Calculated properties

a shorted capacitor of polar (Pca21) Hf0.5Zr0.5O2 (001) between Mo(110) electrodes (8 cation planes thick, ordered alloy, bcc Mo strained to fit the film, abrupt single-domain model, polarization counted from cubic fluorite, with Ta in place of all the outermost cations and 1/2 O added for each outermost cation at its top interface, polarized toward the top interface, planes counted from the interface that the polarization points away from) was studied in r2SCAN+rVV10 (remark: not checked against measurements), where its mean cation Bader charge in cation plane 1 equals 2.44 e, its mean cation Bader charge in cation plane 2 equals 2.67 e, its mean cation Bader charge in cation plane 3 equals 2.67 e, its mean cation Bader charge in cation plane 4 equals 2.67 e, its mean cation Bader charge in cation plane 5 equals 2.67 e and its mean cation Bader charge in cation plane 6 equals 2.67 e. the gas-phase dissociative ionization e⁻ + Sn(CH2SiMe3)Cl3 → SnCl3⁺ + CH2SiMe3 + 2 e⁻ was studied in B2GP-PLYP-D3(BJ)//ωB97X-D3(BJ) (remark: not checked against measurements), where its thermochemical threshold energy at 0 K equals 11.72 eV. Within HSE06 at r2SCAN's lattice, a pair made of substitutional indium on the hafnium site and substitutional silicon on the hafnium site in monoclinic hafnium oxide (charge -1, C1 symmetry, local vibrational mode: the highest of 2, mainly a stretch of O-Si) (remark: its lab check passed, but had no case like this) is found to have a harmonic wavenumber of 965 cm-1. Within scalar-relativistic r2SCAN, a free pair of neutral sodium and arsenic atoms (spin treatment: unrestricted, state: lowest found) is found to have an expectation value of S² (1.8 Å apart) of 2.01, an expectation value of S² (2 Å apart) of 2.01, an expectation value of S² (2.2 Å apart) of 2.01 and an expectation value of S² (2.4 Å apart) of 2.02. Within ωB97M-V//ωB97X-D3(BJ), the gas-phase dissociative ionization e⁻ + CNMe → CH2NC⁺ + H + 2 e⁻ (parent molecule: methyl isocyanide) is found to have a thermochemical threshold energy at 0 K of 13.32 eV. Within ωB97M-V/C-PCM//B3LYP-D4, the aqueous cleavage of the Si-O bond of Si(OH)2-O in the ring Si(OH)2O(SiH2O) (a cluster model of strained SiO2) by HF (3 further explicit waters, etchant at 1 mol/L, associative path) (remark: this method missed its lab check; the change with temperature is unreliable) is found to have a log10 of the Eyring rate per bond in s⁻¹ (80 °C, 1 mol/L of etchant) of 6.4. Within B3LYP-D4/C-PCM with no outer waters, the [Ni(CH2N5)2(H2O)4] species in an aqueous medium (octahedral, triplet, ligand bound by 2 ring N; ligand, in any protonation state: 5-aminotetrazolate) is found to have a O-H bond length of the most positive H of 0.971 Å, a zero-point energy of 543.6 kJ/mol and a coordination number of Ni of 6. Within scalar-relativistic MP2, a free pair of neutral germanium and indium atoms (lowest-energy electronic solution found, vs. two non-interacting atoms) (remark: not checked against measurements) is found to have an interaction energy (1.4 Å apart) of 27.60 eV, an interaction energy (1.5 Å apart) of 17.56 eV, an interaction energy (1.6 Å apart) of 10.96 eV, an interaction energy (1.8 Å apart) of 3.616 eV, an interaction energy (2 Å apart) of 0.427 eV and an interaction energy (2.2 Å apart) of -1.298 eV. Within PBE0-D3(BJ)/SMD//B3LYP-D4 with 12 explicit outer waters, the formation of [MoO3(C6H5O)]⁻ and H2O from [MoO3(OH)]⁻ and C6H6O in aqueous media (ligand, in any protonation state: phenolate) (remark: not checked against measurements, and ωB97M-V/SMD's mean absolute error on binding constants is 1.8 log units) is found to have a log10 of the equilibrium constant at 25 °C of -2.1. Within HSE06 + Boltzmann transport with a constant mean free path, LaPdHg in P-62m (r2SCAN structure) (remark: not checked against measurements) is found to have a transverse orbital magnetoresistance Δρ/ρ (averaged over three axes, with field times mean free path at 100 T nm) of 2.9 %, a transverse orbital magnetoresistance Δρ/ρ (averaged over three axes, with field times mean free path at 1000 T nm) of 67 %, a longitudinal orbital magnetoresistance Δρ/ρ (averaged over three axes, with field times mean free path at 100 T nm) of 1.2 % and a longitudinal orbital magnetoresistance Δρ/ρ (averaged over three axes, with field times mean free path at 1000 T nm) of 26 %. Within PBEsol ΔSCF on r2SCAN+rVV10 geometries, an O atom (in C9H17N2O3Zr; bonded to 2 O) of the adsorbed product of the step O-Zr(C5H5)(NMe2)2* + O3 → O-Zr(C5H5)(NMe2)(NMeCH2-OOOH)* (earlier: ZrCp(NMe2)3 binds at O-H and loses NMe2 as HNMe2) on α-cristobalite SiO2(101) slab with single (Q3) silanols at a coverage of 4.9 nm⁻² (surface coverage 0.61 nm⁻²) (remark: not checked against measurements; the product may have lower forms; less sure, as electrons probably drifted into a level that the hole pulls down) is found to have a core-level O 1s binding-energy shift (relative to O bonded to 2 O in gaseous O3) of -6.82 eV. Within optB88-vdW//r2SCAN+rVV10, MoO2Br2 adsorbed on a full inhibitor layer of (dimethylamino)trimethylsilane (bound by SiMe3(NMe2) + H* → SiC3H9* + C2H7N; 2.7 per nm²), less one molecule per cell, on OH-terminated amorphous Al2O3 (7.2 OH nm⁻²) (A = 1.11 nm² per cell) (remark: not checked against measurements; one patch of a glass that a learned potential made; the slab has a lower form) is found to have a molecular adsorption energy (negative if bound) of -1.47 eV. Within r2SCAN-D4/SMD//B3LYP-D4, the reaction in water with HF and SiF3(OAs(OH)2) as reactants and SiF4 and As(OH)3 as products (pure water as a continuum only, non-dissociated solutes at 1 mol/L) (remark: checked against only a few measurements; the continuum hydrates HF too weakly) is found to have a Gibbs energy of reaction at 25 °C of -21.1 kJ/mol. Within optB88-vdW//rev-vdW-DF2, atomic oxygen adsorbed on ruthenium (0001) (remark: the same calculation in rev-vdW-DF2 missed its lab check) is found to have a formation energy (against H2O(g) and H2(g)) of -0.68 eV. Chevrel-phase LuMo6Se8 (at the r2SCAN equilibrium geometry) was studied in r2SCAN with spin–orbit coupling + Boltzmann transport with a constant mean free path (remark: the same calculation in r2SCAN missed its lab check; the mean Hall coefficient's sign depends on the scattering that is assumed; so anisotropic that a polycrystal's value can lie far from the mean), where its ordinary weak-field Hall coefficient at 295 K (negative if electron-like) (field along a) equals 9.61 ×10⁻¹⁰ m³/C, its ordinary weak-field Hall coefficient at 295 K (negative if electron-like) (field along c) equals -20.4 ×10⁻¹⁰ m³/C and its ordinary weak-field Hall coefficient at 295 K (negative if electron-like) (averaged over directions) equals -0.386 ×10⁻¹⁰ m³/C. a free pair of neutral aluminum and rubidium atoms (lowest-energy electronic solution found, vs. two non-interacting atoms) was studied in scalar-relativistic Hartree-Fock (remark: not checked against measurements), where its interaction energy (1.8 Å apart) equals 7.846 eV, its interaction energy (2 Å apart) equals 4.538 eV, its interaction energy (2.2 Å apart) equals 2.645 eV, its interaction energy (2.4 Å apart) equals 1.496 eV, its interaction energy (2.6 Å apart) equals 0.800 eV and its interaction energy (2.8 Å apart) equals 0.405 eV. Au substituting for Nb at the unstable stacking fault for 1/2[1-11] slip on (110) in niobium (Nb) in No. 229 was studied in RPBE on r2SCAN geometries (remark: not checked against measurements), where its segregation energy (on the site nearest the fault plane, negative if bound) equals 0.170 eV and its segregation energy (on the lowest site near the fault, negative if bound) equals 0.069 eV. Within r²SCAN, a Ga atom (bonded to 4 O; 3.86 Å from the defect) at an O vacancy holding one H (charge +1; as H on metal; the missing O was bonded to 2 In, 1 Ga and 1 Zn; nearest metals Ga at 1.7 Å, Zn at 2.0 Å, In at 2.6 Å, In at 2.9 Å and Ga at 3.2 Å) in amorphous InGaZnO4 of low density (5.53 g/cm³) (remark: not checked against measurements; a learned potential made the glass; without the cell's charged background, about 0.2 eV higher per unit of positive charge; with the core hole its sign may differ) is found to have an initial-state Ga 1s binding-energy shift (relative to its element's mean in the defect-free film) of 0.03 eV and an initial-state Ga 1s binding-energy shift (relative to the same atom without the defect) of -0.12 eV. The reaction HfCl4 → HfCl3* + Cl* at a full inhibitor layer of bis(dimethylamino)dimethylsilane (bound by SiMe2(NMe2)2 → SiC4H12N* + C2H6N*; 1.3 per nm²) on bare C54-TiSi2(001) (1.57 nm² cell) was studied in r2SCAN+rVV10 (remark: not checked against measurements; from a constrained structure, not a true saddle; other bonds change too; the slab has a lower form; the top may be a constrained point on the way into the layer), where its transition-state energy (relative to the separated reactants) equals -0.39 eV and its shift of the transition-state energy by the inhibitor (inhibited less uninhibited surface, each at its best site) equals 3.01 eV. The reaction N-Ta(NMe2)4* + NH3 → N-Ta(NH2)(NMe2)3* + HNMe2 (co-reactant's ligand exchange; following N-H* + Ta(NMe2)5 → N-Ta(NMe2)4* + HNMe2; the grafted Ta is bonded to one NH of the surface) on β-Si3N4(0001), surface coverage 6.0 NH2 nm⁻² and 6.0 NH nm⁻² (A = 1.50 nm² per surface cell) was studied in ωB97M-V//r2SCAN+rVV10 (remark: not checked against measurements), where its adsorption energy before reaction (negative if bound) equals -0.33 eV, its reaction energy (from the separated reactants to the separated products) equals -0.14 eV, its reaction energy (from the separated reactants to the separated products, at the best site found) equals -0.21 eV, its reaction energy (from the separated reactants to the adsorbed products, before desorption) equals -0.36 eV and its desorption energy of the gaseous product equals 0.22 eV. the fcc Cu(111) / Ta-terminated CuAl2-type Ta2Si(110) junction (written bottom/top, 4:1 surface unit cells matched, mismatch strain up to 0.2%, each crystal twisted by 29° from the previous one (close-packed rows)) was studied in r²SCAN (remark: an idealized interface; a lower structure may exist), where its interlayer spacing (between the lower Cu and the upper Ta2Si) equals 0.98 Å, its shortest Cu-Si distance (between the lower Cu and the upper Ta2Si) equals 2.34 Å and its shortest Cu-Ta distance (between the lower Cu and the upper Ta2Si) equals 2.76 Å. An O atom (bonded to 4 Zr at 2.04 to 2.79 Å; 0.6 Å into the amorphous ZrO2 from the SiO2/ZrO2 interface nearest the channel's upper face) in a stack of ZrO2/SiO2 on Si(001) was studied in PBEsol ΔSCF on HSE06 geometries (remark: atoms' shifts narrowly missed their lab check; one small model of the interface; a final state kept from drawing electrons into an empty level; includes this model's interface dipole), where its core-level O 1s binding-energy shift (relative to the mean line inside the amorphous SiO2 on the channel's upper face) equals -1.00 eV, its initial-state part of the O 1s shift (relative to the mean line inside the amorphous SiO2 on the channel's upper face) equals 0.31 eV and its final-state (screening) part of the O 1s shift (relative to the mean line inside the amorphous SiO2 on the channel's upper face) equals -1.31 eV. Within harmonic transition-state theory on RPBE//rev-vdW-DF2, the reaction cyclo[C(CH3)CHC(CH3)OSiO]* → SiOC(CH3)(CHC(CH3)(O))* on Rh(111) is found to have a log10 of the forward rate constant in s⁻¹ (200 °C) of -1.6, a log10 of the forward rate constant in s⁻¹ (300 °C) of 0.5, a log10 of the forward rate constant in s⁻¹ (400 °C) of 2.0 and a log10 of the backward rate constant in s⁻¹ (300 °C) of 10.4. a chlorine adatom on copper (100) was studied in RPBE (remark: not checked against measurements), where its adsorption energy from the free atom (negative if bound) equals -3.027 eV. The reaction SnCl4(g) + H* → SnCl3* + HCl(g) (exchange with a surface group; the two bonds swap partners) at a surface Si atom that is rebonded to a step on H-covered Si(001)-2×1 with rebonded SB steps (4.73 nm² cell) was studied in r2SCAN+rVV10 (remark: not checked against measurements), where its adsorption energy before reaction (negative if bound) equals -0.47 eV and its reaction energy (from the separated reactants to the separated products) equals -0.34 eV. Within DD-r2SCAN, Cl on C's site next to a vacancy of C in 4H-SiC in P63mc (on the hexagonal site of C and the hexagonal site of C, net spin 1 μB at charge 0 and 0 μB at charge -1) is found to have a mass-weighted displacement ΔQ between the charge states (0/-1) of 1.03 amu^½ Å and a largest displacement of an atom between the charge states (0/-1) of 0.13 Å. Within rev-vdW-DF2 on r2SCAN+rVV10 geometries, the reaction Hf-O + H2O → Hf-OH + H-O of one molecule with one Hf-O bond in Hf2Si2O5N2 (amorphous) (single typical site: bond length 2.11 Å, Hf under attack with 4 O and 2 N neighbors, departing O with 1 Si and 2 Hf neighbors at 97° and 100° to the bond) (remark: barely checked against measurements; a learned potential made the glass; other bonds change too; probably about 0.2 eV too low, to judge by coupled cluster on molecules; the search is unsure in glasses with a metal; includes the molecule's move from another atom, where it may react more easily; the attacked bond doesn't fully break; a higher saddle may lie on the way) is found to have an activation barrier (from the molecule's lowest state beside the bond) of 1.63 eV. Within transition-state theory on rev-vdW-DF2 on r2SCAN+rVV10 geometries, one H2 molecule + free-standing holey graphene (six-atom ring vacancy, 6 rim atoms each decorated with a single H) (remark: not checked against measurements; rough, by a factor of ten or more; no tunnelling) is found to have a log10 of the rate of crossing the barrier through the sheet in s⁻¹ (per opening, from the gas at 1 bar, 25 °C) of -5.4 and a log10 of the rate of crossing the barrier through the sheet in s⁻¹ (per opening, from the gas at 1 bar, 400 °C) of 1.5. Within optB88-vdW//rev-vdW-DF2, SiHCH3* dissociation into CH3* and SiH* on W(110) (remark: the same calculation in rev-vdW-DF2 missed its lab check) is found to have an activation barrier from the adsorbed reactant of 1.06 eV. Within RPBE//rev-vdW-DF2, the reaction Rh(CH3)(CO)2* → Rh(CO)2* + CH3* on Al/Rh-terminated RhAl(110) (remark: this method puts whole depositions too far uphill) is found to have a reaction energy (each species adsorbed separately) of -0.30 eV. Within rev-vdW-DF2, an adlayer of Cp on Al/Ir-terminated IrAl(110) (in-plane cell area 1.02 nm²) (remark: not checked against measurements; lies above a mixture of thinner and denser layers in rev-vdW-DF2) is found to have a mean formation energy per adsorbate (2.9 per nm², against CH4(g) and H2(g)) of 4.97 eV. the reaction Al(N(CH3)2)2(CH3)* → Al(N(CH3)2)(CH3)* + N(CH3)2* on Al-terminated γ-TiAl(110) was studied in harmonic transition-state theory on RPBE//rev-vdW-DF2, where its log10 of the forward rate constant in s⁻¹ (200 °C) equals 5.5, its log10 of the forward rate constant in s⁻¹ (300 °C) equals 6.8, its log10 of the forward rate constant in s⁻¹ (400 °C) equals 7.8, its log10 of the backward rate constant in s⁻¹ (300 °C, per site at unit coverages) equals 5.3 and its log10 of the reaction probability per collision from the gas (300 °C) equals -3.8.